Calculated properties

MoF6 adsorbed on clean Ru(10-10) (in-plane cell area 0.92 nm²) was studied in RPBE//r2SCAN+rVV10 (remark: not checked against measurements; its electronic state is in doubt; r2SCAN+rVV10's magnetism here may be an artefact), where its adsorption energy for molecular (undissociated) adsorption, negative if favourable equals -1.14 eV.